First-principles data

At the PBEsol level, V_Si× (next to 3 Ti and 3 W) in WTi2C2Si (P3m1, no. 156) (periodic cell with 48 atoms) shows a density of states within about 0.4 eV of the Fermi level of 0.389 states/eV per atom. According to HSE06, CuAl2-type AgIn2 has a calculated band gap of 0.00 eV. When AgIn2 (I4/mcm) is measured, the band gap is 0 eV (C16, a metal, no gap). According to HISS+SOC, Ti4Ta3MoC6 (P1, no. 1) has a calculated band gap of 0.00 eV. At the r2SCAN level, ScCuS2 (P3m1, no. 156) shows an elastic constant C44 of 31.16 GPa, a Poisson's ratio (Hill average) of 0.304, a longitudinal speed of sound in a polycrystal of 6.068 km/s, a transverse speed of sound in a polycrystal of 3.218 km/s and an elastic Debye temperature of 407.8 K. According to HSE06+D3(BJ), As_S (4-fold site) in Bi2OS2 (Cmme, no. 67) (substitution level 1/12) (remark: doubtful: it includes the strain energy of another functional's geometry) has a substitution energy of 1.94 eV. At the MS0 level, a free-standing 2D crystal of InSb3S6 (P21/m, no. 11) (2-layer-thick film) (remark: doubtful: the cells may differ in a second way, such as a distortion that only some of them made, so their differences needn't come from the stated change) shows an electron affinity of 4.50 eV. According to GAM, Vac_O× (site 4 of 4) in ZnV2O4 (R3m, no. 160) (periodic cell with 28 atoms) has a net spin moment of the cell of 16 μB and a largest spin moment on one atom of 2.130 μB. According to HSE06, S_O (3-fold site) in β-AgGaO2 (substitution level 1/16) has a lattice constant a of 5.610 Å, a lattice constant b of 7.237 Å, a lattice constant c of 5.605 Å, a mean distance from the doped site to its 2 nearest neighbours of 2.257 Å and a change in volume per atom of 2.976 %. According to BEEF-vdW, Sc3Zr2Co2 (C2/m, no. 12) has a calculated band gap of 0.00 eV. At the r2SCAN level, Zr6TiBi2 (P-62m, no. 189) shows an energy of formation of -0.30 eV/atom. According to N12, rutile-type NiF2 has a largest spin moment on one atom of 1.576 μB. As measured, it has an ordered moment of 2 μB (rutile, for Ni). At the PBEsol level, Mg_Pb (site 1 of 2) in Pb3O4 (Pbam, no. 55) (substitution level 1/12) shows a substitution energy of -1.19 eV.